Relaxed structures from a DFT study of interstitial O at the Si core of the basal 90° Shockley partial in SiC (P63mc)

They can include metastable forms and reference structures, such as a clean host or a free molecule. Learned potentials proposed many of the starting structures, and made any amorphous part.

The defect in the dipole's cell (C448OSi448, charge +2), relaxed in r2SCAN:
897
Lattice="19.5304 -20.1947 -1.4829 17.7455 20.1947 1.5496 0 0 12.3107" pbc="T T T"
C 7.009 -2.982 -0.081
Si 5.333 -2.254 -0.099
C 19.133 -17.961 -0.01
Si 20.929 -17.338 -0.019
C 15.709 -15.408 0.002
C 21.001 -15.446 0
Si 17.487 -14.785 0.004
Si 22.792 -14.824 0.003
C 17.508 -12.896 0.02
C 22.822 -12.92 0.026
Si 15.746 -12.263 0.025
Si 21.051 -12.282 0.026
Si 26.392 -12.318 0.047
C 10.428 -10.42 0.028
C 15.737 -10.389 0.038
C 21.052 -10.388 0.042
Si 13.963 -9.773 0.038
Si 19.273 -9.754 0.044
Si 24.615 -9.756 0.048
C 8.645 -7.957 0.007
Si 10.416 -7.358 0.04
C 31.79 -5.281 0.023
Si 6.932 -4.855 -0.03
C 33.713 -2.789 0.001
Si 31.946 -2.107 -0.006
C 26.397 -10.399 0.052
C 13.937 -7.898 0.053
C 19.244 -7.86 0.059
C 24.602 -7.841 0.059
C 29.966 -7.822 0.054
Si 15.69 -7.254 0.061
Si 21.014 -7.232 0.062
Si 26.382 -7.199 0.062
C 10.408 -5.51 0.063
C 15.637 -5.373 0.082
C 20.957 -5.34 0.077
C 26.354 -5.282 0.075
Si 12.133 -4.818 0.084
Si 17.382 -4.726 0.083
Si 22.722 -4.701 0.08
Si 28.144 -4.633 0.071
C 12.079 -2.934 0.129
C 17.268 -2.834 0.102
C 22.61 -2.803 0.097
C 28.087 -2.704 0.094
Si 15.472 -2.217 0.116
Si 20.78 -2.192 0.097
Si 26.198 -2.109 0.128
C 15.25 -0.332 0.143
C 20.581 -0.306 0.108
Si 18.764 0.325 0.109
Si 10.316 -2.408 0.156
C 25.892 -0.223 0.223
Si 13.423 0.281 0.193
Si 24.062 0.371 0.156
C 9.895 -0.574 0.453
C 8.309 -0.56 1.104
C 29.726 -0.225 1.344
Si 7.888 -2.393 1.444
C 2.936 -0.317 1.425
Si 4.767 0.293 1.373
C 4.949 2.184 1.437
Si 6.788 2.767 1.442
Si 18.271 -17.322 1.527
C 23.668 -15.471 1.538
C 18.342 -15.433 1.541
Si 14.849 -14.764 1.544
Si 20.127 -14.806 1.541
Si 7.764 -7.353 1.54
C 7.776 -5.498 1.524
C 4.435 -2.877 1.453
Si 2.714 -2.213 1.459
Si 34.669 -2.178 1.544
Si 29.211 -2.092 1.526
C 34.924 -0.283 1.545
Si 36.722 0.342 1.533
Si 31.503 0.409 1.498
C 31.626 2.293 1.534
Si 33.406 2.906 1.54
Si 28.192 3.012 1.545
C 6.828 4.676 1.497
C 28.196 4.855 1.55
Si 10.428 10.438 1.545
C 15.794 12.32 1.534
C 21.098 12.282 1.537
Si 17.581 12.936 1.532
Si 22.87 12.885 1.537
Si 12.23 12.991 1.527
C 17.638 14.83 1.512
C 22.905 14.761 1.515
Si 14.086 15.502 1.509
Si 19.433 15.453 1.506
C 19.552 17.352 1.477
Si 17.812 18.001 1.482
C 14.863 -12.887 1.559
C 20.158 -12.909 1.56
C 25.493 -12.946 1.579
Si 13.097 -12.265 1.561
Si 18.391 -12.275 1.563
Si 23.718 -12.297 1.57
C 13.088 -10.404 1.574
C 18.389 -10.389 1.579
C 23.724 -10.392 1.584
Si 11.312 -9.807 1.57
Si 16.614 -9.758 1.581
Si 21.941 -9.756 1.584
Si 27.29 -9.754 1.594
C 11.298 -7.948 1.579
C 16.583 -7.871 1.597
C 21.92 -7.852 1.598
C 27.29 -7.825 1.598
Si 13.049 -7.296 1.594
Si 18.345 -7.24 1.6
Si 23.696 -7.219 1.6
Si 29.076 -7.185 1.598
C 13.013 -5.424 1.619
C 18.285 -5.353 1.618
C 23.649 -5.318 1.615
C 29.088 -5.254 1.593
Si 9.538 -4.919 1.603
Si 14.744 -4.75 1.625
Si 20.041 -4.716 1.618
Si 25.423 -4.663 1.62
Si 30.921 -4.661 1.576
C 19.923 -2.822 1.632
C 31.001 -2.754 1.553
Si 18.113 -2.201 1.639
Si 23.467 -2.17 1.643
C 17.915 -0.315 1.649
Si 21.414 0.337 1.648
C 10.513 2.086 1.648
C 15.938 2.205 1.641
C 21.254 2.227 1.625
C 26.456 2.377 1.618
Si 12.305 2.772 1.644
Si 17.698 2.841 1.627
Si 22.988 2.875 1.621
C 12.24 4.676 1.602
C 17.616 4.729 1.602
C 22.928 4.754 1.596
Si 8.633 5.287 1.562
Si 14.022 5.336 1.599
Si 19.378 5.368 1.596
Si 24.67 5.419 1.584
Si 29.96 5.463 1.559
C 8.64 7.221 1.556
C 13.993 7.246 1.577
C 19.341 7.259 1.577
C 24.649 7.287 1.573
C 29.959 7.324 1.57
Si 12.206 7.868 1.569
Si 17.558 7.884 1.575
Si 22.871 7.89 1.574
Si 28.183 7.922 1.57
C 12.206 9.786 1.552
C 17.549 9.776 1.557
C 22.857 9.761 1.561
Si 15.774 10.415 1.552
Si 21.088 10.396 1.556
Si 26.396 10.377 1.567
C 9.555 -3.089 1.667
C 14.645 -2.858 1.654
C 25.321 -2.758 1.65
Si 12.861 -2.258 1.677
C 23.226 -0.287 1.67
Si 16.099 0.312 1.67
C 12.574 -0.376 1.759
Si 26.65 0.535 1.826
Si 10.704 0.186 1.891
Si 7.497 0.206 2.75
Si 28.857 0.538 2.822
C 5.624 -0.361 2.882
Si 6.932 -4.855 3.048
C 7.009 -2.982 2.996
Si 5.333 -2.255 2.979
C 32.262 -0.258 3.046
Si 2.088 0.323 2.977
C 7.692 2.104 2.971
C 2.257 2.215 2.997
Si 4.072 2.827 2.985
Si 5.94 5.332 3.038
Si 22.068 15.421 3.045
Si 16.774 15.47 3.048
C 16.89 17.369 3.025
C 19.116 -17.964 3.063
Si 20.919 -17.341 3.056
C 15.699 -15.417 3.08
C 20.994 -15.448 3.076
Si 17.477 -14.792 3.081
Si 22.788 -14.826 3.08
C 17.505 -12.902 3.098
C 22.819 -12.921 3.103
Si 15.743 -12.267 3.101
Si 21.048 -12.284 3.103
Si 26.393 -12.318 3.124
C 10.428 -10.424 3.107
C 15.736 -10.392 3.116
C 21.051 -10.39 3.118
C 26.398 -10.399 3.129
Si 13.962 -9.775 3.116
Si 19.272 -9.757 3.12
Si 24.618 -9.753 3.125
C 8.645 -7.958 3.085
C 13.936 -7.899 3.131
C 19.243 -7.862 3.136
C 24.609 -7.834 3.136
C 29.97 -7.828 3.135
Si 10.416 -7.358 3.118
Si 15.69 -7.255 3.138
Si 21.013 -7.234 3.138
Si 26.392 -7.189 3.138
C 10.408 -5.511 3.14
C 26.373 -5.263 3.146
C 31.805 -5.31 3.118
Si 28.17 -4.591 3.12
C 33.731 -2.803 3.09
C 28.164 -2.6 3.096
Si 31.968 -2.15 3.086
Si 34.064 0.362 3.068
C 34.228 2.25 3.077
C 29.036 2.38 3.058
Si 9.55 2.693 3.14
Si 25.577 2.966 3.147
Si 30.792 2.956 3.073
C 9.534 4.628 3.119
C 14.937 4.714 3.143
C 20.278 4.737 3.138
C 25.556 4.821 3.127
C 30.826 4.821 3.089
Si 11.324 5.299 3.132
Si 16.709 5.358 3.137
Si 22.031 5.382 3.131
Si 27.31 5.458 3.098
C 11.314 7.225 3.11
C 16.672 7.257 3.116
C 21.999 7.264 3.116
C 27.301 7.315 3.107
Si 9.534 7.865 3.095
Si 14.884 7.879 3.113
Si 20.22 7.885 3.114
Si 25.523 7.905 3.111
C 9.537 9.79 3.085
C 14.88 9.782 3.094
C 20.207 9.768 3.097
C 25.511 9.764 3.106
Si 13.102 10.425 3.087
Si 18.436 10.407 3.093
Si 23.737 10.382 3.098
C 13.118 12.346 3.07
C 18.453 12.304 3.074
C 23.737 12.254 3.081
Si 20.232 12.919 3.072
Si 14.914 12.954 3.07
C 20.285 14.808 3.05
C 14.964 14.854 3.051
C 15.636 -5.373 3.159
C 20.954 -5.341 3.154
Si 12.133 -4.818 3.161
Si 17.381 -4.726 3.16
Si 22.719 -4.703 3.155
C 12.08 -2.934 3.207
C 17.268 -2.833 3.178
C 22.599 -2.807 3.172
Si 10.317 -2.408 3.234
Si 15.472 -2.216 3.193
Si 20.773 -2.192 3.173
Si 26.212 -2.093 3.18
C 15.25 -0.331 3.219
C 20.564 -0.306 3.178
Si 18.756 0.325 3.184
Si 24.04 0.366 3.221
C 13.246 2.174 3.195
C 18.604 2.217 3.168
C 23.875 2.255 3.164
Si 15.017 2.822 3.176
Si 20.352 2.854 3.158
C 25.843 -0.23 3.309
Si 13.423 0.281 3.27
C 9.896 -0.574 3.531
C 8.31 -0.56 4.181
Si 4.77 0.292 4.45
C 4.435 -2.878 4.531
Si 7.888 -2.393 4.521
Si 2.714 -2.214 4.537
C 2.942 -0.319 4.502
C 29.612 -0.198 4.451
C 4.95 2.183 4.514
Si 6.789 2.767 4.519
Si 18.264 -17.323 4.602
C 23.668 -15.471 4.613
C 18.338 -15.434 4.618
Si 14.845 -14.765 4.62
Si 20.124 -14.807 4.618
C 14.861 -12.889 4.637
C 20.156 -12.91 4.637
Si 13.095 -12.268 4.638
Si 18.39 -12.275 4.639
Si 23.718 -12.296 4.646
Si 11.312 -9.808 4.648
Si 7.764 -7.354 4.617
C 7.776 -5.499 4.601
C 30.986 -2.754 4.632
Si 34.662 -2.179 4.628
Si 29.196 -2.063 4.605
C 34.872 -0.283 4.614
Si 36.694 0.34 4.606
Si 31.405 0.398 4.551
C 31.601 2.28 4.605
Si 33.379 2.895 4.613
Si 28.185 3.011 4.613
C 6.829 4.676 4.574
C 28.193 4.853 4.63
Si 8.634 5.287 4.639
Si 29.96 5.456 4.63
C 8.64 7.22 4.633
C 29.959 7.318 4.646
Si 12.206 7.868 4.647
Si 28.184 7.916 4.649
C 12.207 9.785 4.63
C 17.549 9.776 4.635
C 22.857 9.761 4.639
Si 10.429 10.435 4.624
Si 15.774 10.415 4.631
Si 21.088 10.396 4.634
Si 26.396 10.375 4.645
C 15.793 12.32 4.613
C 21.097 12.282 4.615
Si 17.58 12.936 4.61
Si 22.869 12.884 4.615
Si 12.237 12.977 4.613
C 17.637 14.831 4.592
C 22.905 14.761 4.593
Si 14.095 15.49 4.593
Si 19.432 15.453 4.585
C 19.55 17.351 4.556
Si 17.81 17.999 4.563
C 18.019 19.895 4.552
C 25.493 -12.946 4.656
C 13.087 -10.406 4.652
C 18.388 -10.389 4.655
C 23.724 -10.39 4.66
Si 16.614 -9.758 4.657
Si 21.941 -9.756 4.66
Si 27.29 -9.754 4.671
C 11.298 -7.949 4.657
C 16.582 -7.872 4.674
C 21.92 -7.852 4.674
C 27.291 -7.823 4.675
Si 13.049 -7.296 4.672
Si 18.344 -7.24 4.677
Si 23.697 -7.219 4.677
Si 29.073 -7.179 4.67
C 13.013 -5.424 4.696
C 18.284 -5.354 4.695
C 23.651 -5.317 4.689
C 29.082 -5.235 4.662
Si 9.538 -4.919 4.681
Si 14.744 -4.75 4.703
Si 20.038 -4.716 4.695
Si 25.428 -4.665 4.687
Si 30.915 -4.66 4.654
C 9.555 -3.089 4.744
C 14.646 -2.857 4.731
C 19.917 -2.822 4.709
C 25.329 -2.764 4.705
Si 18.11 -2.2 4.716
Si 23.459 -2.174 4.709
C 17.909 -0.314 4.726
C 23.184 -0.291 4.729
Si 16.096 0.312 4.747
Si 21.386 0.338 4.718
C 10.513 2.086 4.726
C 15.936 2.205 4.718
C 21.248 2.228 4.701
C 26.444 2.379 4.687
Si 12.305 2.772 4.722
Si 17.696 2.841 4.704
Si 22.981 2.88 4.692
C 12.24 4.676 4.68
C 17.615 4.73 4.679
C 22.926 4.757 4.675
Si 14.022 5.336 4.677
Si 19.378 5.368 4.673
Si 24.668 5.425 4.663
C 13.994 7.245 4.655
C 19.341 7.26 4.655
C 24.648 7.29 4.655
Si 17.558 7.885 4.653
Si 22.87 7.892 4.653
Si 12.862 -2.258 4.755
C 12.575 -0.376 4.837
Si 26.603 0.535 4.884
Si 10.704 0.186 4.969
Si 7.498 0.206 5.828
Si 28.779 0.548 5.943
C 5.625 -0.361 5.96
Si 2.089 0.323 6.047
C 7.693 2.105 6.048
C 19.126 -17.961 6.131
Si 20.925 -17.339 6.128
Si 6.932 -4.855 6.125
C 7.01 -2.982 6.074
Si 5.334 -2.255 6.057
C 32.173 -0.247 6.134
Si 34.027 0.366 6.142
C 2.257 2.215 6.069
C 29.028 2.374 6.144
Si 4.072 2.827 6.06
Si 30.784 2.956 6.141
Si 5.94 5.332 6.114
Si 20.232 12.919 6.15
C 20.284 14.808 6.129
C 14.966 14.853 6.137
Si 22.068 15.42 6.123
Si 16.773 15.471 6.129
C 16.886 17.371 6.109
C 15.701 -15.409 6.16
C 20.998 -15.447 6.151
Si 17.482 -14.786 6.16
Si 22.791 -14.825 6.155
C 17.506 -12.898 6.177
C 22.821 -12.92 6.179
Si 15.744 -12.264 6.177
Si 21.05 -12.283 6.178
Si 26.393 -12.318 6.202
C 10.428 -10.424 6.184
C 15.737 -10.39 6.192
C 21.052 -10.389 6.194
C 26.398 -10.399 6.206
Si 13.962 -9.774 6.193
Si 19.273 -9.754 6.195
Si 24.617 -9.754 6.202
C 8.645 -7.958 6.163
C 13.936 -7.899 6.209
C 19.243 -7.86 6.212
C 24.607 -7.836 6.213
C 29.968 -7.825 6.209
Si 10.416 -7.358 6.195
Si 15.69 -7.255 6.215
Si 21.012 -7.234 6.215
Si 26.39 -7.192 6.214
C 10.408 -5.51 6.218
C 15.636 -5.373 6.237
C 20.953 -5.341 6.23
C 26.367 -5.267 6.221
C 31.797 -5.3 6.2
Si 12.133 -4.818 6.239
Si 17.382 -4.725 6.238
Si 22.718 -4.705 6.23
Si 28.161 -4.594 6.195
C 22.594 -2.808 6.243
C 33.711 -2.792 6.173
C 28.139 -2.601 6.172
Si 20.767 -2.191 6.247
Si 26.186 -2.126 6.243
Si 31.936 -2.145 6.168
C 18.601 2.217 6.246
C 23.868 2.256 6.24
C 34.212 2.25 6.153
Si 9.55 2.693 6.217
Si 20.348 2.855 6.236
Si 25.573 2.968 6.207
C 9.534 4.628 6.196
C 14.937 4.714 6.221
C 20.277 4.738 6.216
C 25.557 4.815 6.21
C 30.821 4.819 6.167
Si 11.325 5.299 6.209
Si 16.709 5.358 6.215
Si 22.029 5.383 6.209
Si 27.315 5.447 6.182
C 11.314 7.225 6.188
C 16.672 7.257 6.194
C 21.998 7.265 6.194
C 27.303 7.306 6.188
Si 9.533 7.864 6.173
Si 14.885 7.879 6.191
Si 20.219 7.885 6.192
Si 25.525 7.903 6.192
C 9.536 9.788 6.162
C 14.881 9.781 6.173
C 20.207 9.768 6.175
C 25.513 9.762 6.185
Si 13.103 10.423 6.168
Si 18.436 10.407 6.171
Si 23.738 10.381 6.176
C 13.121 12.339 6.156
C 18.453 12.304 6.153
C 23.738 12.253 6.159
Si 14.915 12.952 6.152
C 12.08 -2.933 6.285
C 17.269 -2.833 6.257
Si 10.317 -2.408 6.311
Si 15.472 -2.216 6.272
C 15.251 -0.331 6.298
C 20.55 -0.305 6.256
C 25.749 -0.261 6.318
Si 13.423 0.281 6.348
Si 18.748 0.325 6.261
Si 23.953 0.367 6.27
C 13.246 2.174 6.273
Si 15.017 2.822 6.254
C 9.896 -0.574 6.609
C 8.31 -0.56 7.259
Si 4.769 0.293 7.526
C 4.436 -2.877 7.608
Si 7.889 -2.393 7.599
Si 2.715 -2.213 7.614
C 2.939 -0.317 7.577
C 4.949 2.184 7.59
Si 6.788 2.767 7.596
C 19.55 17.351 7.635
Si 17.809 17.999 7.641
C 18.02 19.895 7.615
Si 18.291 -17.311 7.673
C 23.668 -15.47 7.691
C 18.352 -15.423 7.693
Si 20.134 -14.801 7.693
Si 14.858 -14.748 7.701
C 14.863 -12.878 7.715
C 20.161 -12.905 7.714
C 25.493 -12.946 7.733
Si 13.095 -12.266 7.716
Si 18.397 -12.266 7.715
Si 23.718 -12.297 7.723
C 13.087 -10.405 7.728
C 18.391 -10.383 7.731
C 23.723 -10.392 7.737
Si 11.311 -9.807 7.725
Si 16.615 -9.756 7.734
Si 21.94 -9.757 7.737
Si 27.289 -9.754 7.748
C 11.298 -7.948 7.734
Si 7.764 -7.353 7.695
Si 13.049 -7.295 7.749
Si 29.072 -7.183 7.743
C 7.777 -5.498 7.678
C 29.076 -5.247 7.733
Si 30.901 -4.644 7.734
C 30.951 -2.719 7.717
Si 34.656 -2.176 7.704
Si 29.127 -2.09 7.721
C 34.901 -0.281 7.657
C 29.387 -0.187 7.71
Si 36.711 0.343 7.666
Si 31.398 0.447 7.663
C 31.593 2.306 7.692
Si 33.39 2.907 7.692
Si 28.212 2.972 7.711
C 6.828 4.676 7.651
C 28.192 4.822 7.721
Si 8.633 5.287 7.717
Si 24.667 5.419 7.747
Si 29.957 5.452 7.71
C 8.64 7.22 7.711
C 13.994 7.246 7.732
C 19.34 7.259 7.733
C 24.649 7.285 7.734
C 29.956 7.315 7.724
Si 12.206 7.869 7.726
Si 17.557 7.885 7.731
Si 22.871 7.89 7.731
Si 28.183 7.917 7.727
C 12.207 9.786 7.71
C 17.548 9.776 7.713
C 22.858 9.76 7.717
Si 10.429 10.436 7.7
Si 15.774 10.415 7.71
Si 21.088 10.396 7.711
Si 26.396 10.375 7.723
C 15.793 12.321 7.694
C 21.098 12.282 7.692
Si 17.58 12.937 7.689
Si 22.87 12.884 7.693
Si 12.234 12.982 7.693
C 17.637 14.831 7.672
C 22.906 14.76 7.67
Si 14.087 15.496 7.673
Si 19.432 15.453 7.664
C 16.583 -7.87 7.751
C 21.917 -7.854 7.751
C 27.287 -7.825 7.752
Si 18.345 -7.24 7.754
Si 23.692 -7.223 7.754
C 13.013 -5.424 7.774
C 18.285 -5.353 7.773
C 23.642 -5.323 7.766
Si 9.539 -4.919 7.758
Si 14.745 -4.749 7.78
Si 20.041 -4.715 7.774
Si 25.415 -4.679 7.762
C 9.555 -3.089 7.822
C 14.646 -2.857 7.81
C 19.923 -2.821 7.79
C 25.3 -2.777 7.77
Si 12.862 -2.258 7.833
Si 18.112 -2.2 7.796
Si 23.443 -2.177 7.782
C 17.913 -0.314 7.809
C 23.159 -0.29 7.805
Si 16.098 0.312 7.828
Si 21.371 0.337 7.797
Si 26.326 0.54 7.814
C 10.513 2.086 7.803
C 15.937 2.205 7.797
C 21.245 2.228 7.778
C 26.46 2.336 7.762
Si 12.305 2.772 7.8
Si 17.696 2.841 7.783
Si 22.976 2.884 7.772
C 12.24 4.676 7.757
C 17.616 4.729 7.758
C 22.924 4.758 7.752
Si 14.022 5.336 7.755
Si 19.377 5.368 7.752
C 12.575 -0.376 7.915
Si 10.704 0.186 8.047
Si 7.497 0.206 8.906
C 5.624 -0.361 9.037
Si 5.334 -2.254 9.134
Si 2.089 0.325 9.124
C 7.692 2.105 9.126
C 2.257 2.217 9.146
Si 4.072 2.828 9.137
C 19.132 -17.956 9.214
Si 20.93 -17.336 9.208
C 15.744 -15.357 9.237
C 21.001 -15.443 9.23
Si 17.509 -14.758 9.238
Si 22.793 -14.824 9.234
C 8.645 -7.957 9.24
Si 6.933 -4.855 9.203
C 7.01 -2.982 9.151
C 28.064 -2.708 9.217
C 32.286 -0.211 9.168
Si 34.112 0.38 9.181
C 34.251 2.27 9.222
Si 30.822 2.989 9.245
Si 5.941 5.332 9.192
C 9.536 9.791 9.24
Si 13.101 10.427 9.248
Si 18.437 10.407 9.249
C 13.116 12.349 9.238
C 18.454 12.304 9.23
C 23.738 12.253 9.236
Si 20.233 12.919 9.227
Si 14.913 12.957 9.231
C 20.286 14.808 9.206
C 14.96 14.86 9.217
Si 22.069 15.421 9.201
Si 16.771 15.472 9.208
C 16.881 17.372 9.187
C 17.519 -12.879 9.254
C 22.822 -12.92 9.258
Si 15.749 -12.26 9.256
Si 21.051 -12.281 9.258
Si 26.392 -12.318 9.28
C 10.427 -10.421 9.261
C 15.738 -10.387 9.271
C 21.052 -10.388 9.273
C 26.396 -10.399 9.284
Si 13.963 -9.773 9.271
Si 19.273 -9.754 9.275
Si 24.614 -9.757 9.28
C 13.937 -7.898 9.286
C 19.243 -7.86 9.291
C 24.6 -7.842 9.291
C 29.964 -7.819 9.288
Si 10.416 -7.357 9.272
Si 15.691 -7.254 9.293
Si 21.013 -7.233 9.293
Si 26.38 -7.202 9.293
C 10.408 -5.51 9.296
C 15.637 -5.372 9.315
C 20.956 -5.34 9.309
C 26.348 -5.286 9.298
C 31.782 -5.271 9.285
Si 12.133 -4.818 9.317
Si 17.383 -4.725 9.316
Si 22.72 -4.704 9.312
Si 28.136 -4.636 9.263
C 17.269 -2.833 9.335
C 22.605 -2.804 9.33
C 33.695 -2.781 9.256
Si 15.473 -2.216 9.35
Si 20.774 -2.191 9.331
Si 26.171 -2.142 9.294
Si 31.919 -2.103 9.256
C 20.567 -0.305 9.347
C 25.794 -0.253 9.33
Si 18.756 0.325 9.347
Si 23.968 0.374 9.328
C 18.604 2.217 9.325
C 23.87 2.256 9.31
C 29.049 2.37 9.271
Si 9.55 2.693 9.295
Si 15.017 2.822 9.332
Si 20.351 2.854 9.317
Si 25.584 2.942 9.329
C 9.533 4.628 9.274
C 14.937 4.714 9.299
C 20.278 4.737 9.295
C 25.561 4.797 9.283
C 30.827 4.838 9.252
Si 11.324 5.299 9.287
Si 16.709 5.358 9.293
Si 22.029 5.381 9.29
Si 27.312 5.449 9.261
C 11.313 7.225 9.266
C 16.671 7.257 9.272
C 21.998 7.263 9.272
C 27.301 7.307 9.263
Si 9.533 7.865 9.251
Si 14.884 7.88 9.269
Si 20.219 7.885 9.27
Si 25.524 7.904 9.268
C 14.879 9.783 9.251
C 20.207 9.767 9.253
C 25.512 9.762 9.262
Si 23.738 10.381 9.254
C 12.08 -2.933 9.362
Si 10.316 -2.408 9.389
C 15.251 -0.331 9.377
Si 13.423 0.281 9.427
Si 29.062 0.544 9.399
C 13.246 2.174 9.351
C 9.896 -0.574 9.687
C 8.309 -0.56 10.337
Si 4.768 0.293 10.604
C 4.436 -2.877 10.685
Si 7.888 -2.393 10.677
Si 2.715 -2.212 10.691
C 2.937 -0.316 10.655
C 34.906 -0.27 10.746
O 30.247 0.339 10.717
Si 36.718 0.348 10.749
Si 31.851 0.594 10.747
C 4.949 2.184 10.668
Si 6.788 2.768 10.674
C 6.828 4.677 10.729
C 17.638 14.831 10.747
C 22.906 14.761 10.748
Si 19.433 15.454 10.74
C 19.551 17.352 10.71
Si 17.811 18.001 10.716
C 18.019 19.898 10.69
Si 18.298 -17.309 10.764
C 23.669 -15.469 10.77
C 18.356 -15.422 10.774
Si 20.136 -14.799 10.776
Si 14.861 -14.748 10.78
C 14.865 -12.877 10.793
C 20.163 -12.904 10.794
C 25.493 -12.946 10.812
Si 13.097 -12.262 10.795
Si 18.398 -12.266 10.798
Si 23.718 -12.297 10.803
C 13.088 -10.402 10.806
C 18.391 -10.383 10.813
C 23.723 -10.393 10.816
Si 11.312 -9.806 10.803
Si 16.615 -9.756 10.814
Si 21.94 -9.756 10.816
Si 27.288 -9.755 10.826
C 11.298 -7.947 10.812
C 16.583 -7.87 10.83
C 21.919 -7.852 10.83
C 27.285 -7.825 10.831
Si 7.764 -7.353 10.773
Si 13.049 -7.295 10.827
Si 18.345 -7.24 10.833
Si 23.695 -7.22 10.833
Si 29.068 -7.179 10.827
C 7.776 -5.498 10.756
C 23.65 -5.316 10.847
C 29.058 -5.239 10.82
Si 9.538 -4.919 10.836
Si 25.426 -4.668 10.85
Si 30.864 -4.6 10.811
C 30.851 -2.61 10.793
Si 34.665 -2.171 10.777
Si 28.852 -2.106 10.804
C 28.142 -0.305 10.79
C 26.465 2.301 10.845
C 31.739 2.422 10.773
Si 28.179 3.004 10.798
Si 33.481 2.984 10.774
C 12.24 4.676 10.835
C 17.616 4.729 10.836
C 22.928 4.753 10.83
C 28.187 4.846 10.798
Si 8.633 5.287 10.795
Si 14.021 5.336 10.832
Si 19.378 5.368 10.83
Si 24.67 5.416 10.823
Si 29.956 5.46 10.794
C 8.64 7.221 10.789
C 13.993 7.246 10.81
C 19.34 7.259 10.811
C 24.649 7.284 10.808
C 29.957 7.321 10.804
Si 12.205 7.869 10.803
Si 17.557 7.885 10.808
Si 22.871 7.889 10.808
Si 28.182 7.92 10.804
C 12.205 9.786 10.787
C 17.549 9.776 10.791
C 22.858 9.759 10.795
Si 10.428 10.439 10.779
Si 15.774 10.415 10.786
Si 21.089 10.396 10.789
Si 26.396 10.377 10.8
C 15.794 12.321 10.77
C 21.098 12.282 10.77
Si 17.582 12.937 10.766
Si 22.87 12.885 10.77
Si 12.227 12.996 10.775
Si 14.08 15.507 10.754
C 13.013 -5.424 10.851
C 18.286 -5.353 10.851
Si 14.744 -4.75 10.858
Si 20.041 -4.716 10.852
C 9.555 -3.089 10.9
C 14.645 -2.858 10.887
C 19.924 -2.822 10.869
C 25.337 -2.751 10.87
Si 12.861 -2.259 10.911
Si 18.113 -2.201 10.875
Si 23.472 -2.174 10.871
C 17.914 -0.315 10.888
C 23.246 -0.285 10.901
Si 16.099 0.312 10.906
Si 21.413 0.339 10.883
Si 26.509 0.415 10.91
C 10.513 2.086 10.881
C 15.938 2.205 10.875
C 21.253 2.227 10.857
Si 12.305 2.772 10.877
Si 17.697 2.841 10.861
Si 22.985 2.875 10.858
C 12.575 -0.376 10.993
Si 10.704 0.186 11.124
Si 7.496 0.206 11.984
C 5.622 -0.361 12.115
Si 29.156 0.54 12.095
Si 2.089 0.326 12.204
C 7.692 2.105 12.204
C 2.258 2.217 12.227
Si 4.072 2.828 12.217
C 32.358 -0.216 12.294
Si 34.144 0.378 12.32
C 34.266 2.271 12.314
C 29.057 2.363 12.299
Si 30.832 2.985 12.317
C 30.831 4.837 12.327
Si 5.941 5.332 12.27
Si 27.307 5.461 12.337
C 11.313 7.225 12.343
C 16.671 7.257 12.35
C 21.999 7.263 12.349
C 27.299 7.316 12.341
Si 9.533 7.865 12.328
Si 14.884 7.879 12.346
Si 20.22 7.885 12.347
Si 25.523 7.907 12.345
C 9.536 9.791 12.317
C 14.879 9.782 12.328
C 20.207 9.767 12.331
C 25.511 9.765 12.339
Si 13.102 10.426 12.322
Si 18.437 10.407 12.326
Si 23.737 10.382 12.331
C 13.118 12.346 12.307
C 18.455 12.303 12.307
C 23.737 12.254 12.314
Si 20.233 12.919 12.305
Si 14.914 12.956 12.304
C 20.286 14.808 12.283
C 14.964 14.857 12.287
Si 22.069 15.421 12.278
Si 16.773 15.472 12.282
C 16.887 17.374 12.259
C 13.246 2.174 12.428
C 18.607 2.217 12.402
C 23.879 2.252 12.397
Si 9.549 2.693 12.373
Si 15.017 2.822 12.409
Si 20.355 2.852 12.395
Si 25.589 2.938 12.384
C 9.533 4.628 12.352
C 14.937 4.715 12.376
C 20.279 4.736 12.371
C 25.561 4.802 12.355
Si 11.324 5.299 12.365
Si 16.709 5.358 12.37
Si 22.031 5.38 12.367
C 18.019 19.899 13.774
